DFT results

| formula | symmetry | system | method | remark | result |
|---|---|---|---|---|---|
| amorphous In-Ga-Zn oxide (In:Ga:Zn = 10:1:1) | - | In atom (neighbours O at 2.07, 2.10, 2.25, 2.25, 2.26 and 2.39 Å; nearest metal Zn at 3.14 Å), defect-free, quenched sample 7 | r2SCAN | not checked against measurements; a learned potential made the glass | initial-state In 1s binding-energy shift (relative to its element's mean in the defect-free film) 0.12 eV |
| amorphous 3:2:1 indium-gallium-zinc oxide | - | O atom (of a hydroxyl; neighbours In at 2.20 Å (which has 6 O), In at 2.21 Å (5 O); H at 1.002 Å; 1.0 Å from the defect) at interstitial H (charge +1; as a hydroxyl; nearest metals In at 2.4 Å, In at 2.6 Å, Ga at 3.0 Å, In at 3.1 Å and In at 3.3 Å) | HSE06 ΔSCF on r2SCAN geometries | a learned potential made the glass; without the cell's charged background, about 0.2 eV higher per unit of positive charge | core-level O 1s binding-energy shift (relative to its element's mean in the defect-free film) 0.92 eV |
| a-In-Ga-O (cation ratio In:Ga = 1:2) | - | Ga atom (bonded to 4 O; 3.75 Å from the defect) at an O vacancy (charge 0; the missing O was bonded to 2 In and 1 Ga; nearest metals Ga at 1.4 Å, In at 2.1 Å, In at 2.5 Å, Ga at 2.9 Å and Ga at 3.3 Å) | r2SCAN | such values missed their lab check; a learned potential made the glass; the sign means little, as η is near 1 | quadrupole coupling C_Q of ⁷¹Ga 15.4 MHz; field-gradient asymmetry η 0.93 |
| uncoated TiN(100) substrate | - | ordered monolayer of the thiol C6HF5S (R-SH → RS* + ½ H2, R = pentafluorophenyl), 2.8 molecules per nm², 1 per cell | BEEF-vdW on rev-vdW-DF2 geometries | not checked against measurements | reaction energy per molecule (from the uncoated surface and the gas, negative if favourable) -1.47 eV; work function of the uncoated surface 3.15 eV |
| cubic zirconium carbide (ZrC) | #225 | Zn_i migration | r2SCAN | - | Bader charge of Zn (in the lowest state) 0.42 e; magnetic moment of Zn (in the lowest state) 0 μB; relaxation volume (in the lowest state) 17.3 Å³; shortest Zn-C distance (in the lowest state) 2.05 Å; shortest Zn-Zr distance (in the lowest state) 2.35 Å |
| quartz (silica) | #154 | Al_Si–C_Si center, in its lowest form at each charge | HSE06 | the supercell may bias an open shell's anisotropy; not checked against measurements | slope of the formation energy with tensile biaxial strain in the (001) plane (charge +1, Fermi level at the valence band top) 8 meV/%; slope of the formation energy with tensile strain under uniaxial stress along [100] (charge +1, Fermi level at the valence band top, minimum over orientations) -22 meV/%; slope of the formation energy with tensile strain under uniaxial stress along [100] (charge +1, Fermi level at the valence band top, maximum over orientations) 41 meV/% |
| hcp Ru symmetric tilt grain boundary with boundary plane (11-21) and tilt axis [1-100] | - | pulled along its normal at 0 K with the lateral lattice held, 40-site bicrystal 4.7 Å across at its narrowest with boundaries 13 Å apart, 450 eV cutoff | PBEsol | not checked against measurements; usually a few % past an instability | ideal tensile strength (the highest normal stress) 38.1 GPa |
| bare hexagonal La2O3(0001) | - | ordered monolayer of the amine C6H7N (R-NH2 → RNH2*, R = phenyl), 4.99 molecules per nm², 2 per cell | optB88-vdW on rev-vdW-DF2 geometries | this kind of calculation missed its lab check; such changes were mostly too negative | change in work function on coating (the step in the vacuum level, with no band bending) -0.39 eV |
| perovskite CaTiO3 with 1 Ca replaced by Sr and 1 Ti by Hf in a supercell of 8 formula units | - | one quasi-random cell, stress-free, space group P1, pseudocubic axes a ≤ b ≤ c | PBEsol on r2SCAN+rVV10 geometries | not checked against measurements | mean Born effective charge of Ti along a 6.79 e; mean Born effective charge of Ti along b 6.57 e; mean Born effective charge of Ti along c 6.62 e; mean Born effective charge of Hf along a 6.30 e; mean Born effective charge of Hf along b 6.27 e; mean Born effective charge of Hf along c 6.38 e |
| Zn on Hf's site near the interface of amorphous HfO2 on amorphous InGaZn4O7 | - | 1.1 Å into the amorphous HfO2 from interface 2, at a site bonded to 6 O, Fermi level at the VBM of amorphous InGaZn4O7, against hcp Zn and hcp Hf | HSE06 | one site in one model; not converged with the cell's size; a hybrid's energy for a metal is a doubtful reference; not checked against measurements | formation energy (charge -2) 11.46 eV |
| gas-phase abstraction Al(CH3CH(CH3)O)(CH3)2 + NH2 → Al(CH3CH(CH3)O)(CH2)(CH3) + NH3 | - | - | ωB97M-V//ωB97X-D3(BJ) | - | reaction enthalpy at 298 K -32.7 kJ/mol; Gibbs energy of reaction at 100 °C and 1 bar -30.9 kJ/mol; Gibbs energy of reaction at 200 °C and 1 bar -30.8 kJ/mol; Gibbs energy of reaction at 300 °C and 1 bar -30.8 kJ/mol; Gibbs energy of reaction at 400 °C and 1 bar -30.8 kJ/mol |
| amorphous In-Ga-Zn oxide (In:Ga:Zn = 2:1:2) | - | O atom (neighbours Ga at 1.90 Å (which has 4 O), Zn at 2.02 Å (4 O), In at 2.13 Å (5 O), In at 2.32 Å (5 O); 1.67 Å from the defect) at an O vacancy (charge +2; the missing O was bonded to 2 In, 1 Ga and 1 Zn; nearest metals Ga at 1.6 Å, Zn at 2.1 Å, In at 2.6 Å, In at 2.8 Å and Zn at 3.4 Å) | LAK with a full core hole on r2SCAN geometries | such values missed their lab check; a learned potential made the glass | shift of the onset of the O K-edge absorption (relative to the same atom without the defect) 0.08 eV; shift of the centroid of the O K-edge absorption (relative to the same atom without the defect) -0.08 eV |
| the aqueous oxidation of the Si-H bond of SiH2(SiH3)-H (a cluster model of silicon) by H2O2 with F⁻ | - | 3 further explicit waters, etchant at 1 mol/L, its parts already together, multistep oxidation | r2SCAN-D4/SMD//B3LYP-D4 | this method missed its lab check; the change with temperature is unreliable | log10 of the Eyring rate per bond in s⁻¹ (80 °C, 1 mol/L of preassociated etchant) -0.2 |
| the reaction AlH(N(CH3)3)* → Al(N(CH3)3)* + H* on Al-terminated NiAl(100) | - | - | rev-vdW-DF2 | this method puts whole depositions too far uphill | reaction energy (each species adsorbed separately) -0.36 eV |
| amorphous In-Zn oxide (In:Zn = 2:1) | - | O atom (bonded to 2 In and 2 Zn; 3.57 Å from the defect) at interstitial H (charge -1; as H on metal; nearest metals Zn at 1.6 Å, Zn at 2.4 Å, In at 2.7 Å, In at 3.3 Å and In at 3.4 Å) | r2SCAN | not checked against measurements; a learned potential made the glass; usually not the lowest form at this charge; without the cell's charged background, about 0.2 eV higher per unit of positive charge; with the core hole its sign may differ | initial-state O 1s binding-energy shift (relative to its element's mean in the defect-free film) -0.23 eV; initial-state O 1s binding-energy shift (relative to the same atom without the defect) -0.12 eV |
| cubic ScAl | #221 | vacancy-mediated vanadium diffusion, on Sc's site, paired with a vacancy of Sc | r2SCAN | this method missed its lab check; the whole cell distorts, so it may depend on the cell's size; an upper bound | activation energy of diffusion at a fixed vacancy concentration 1.38 eV |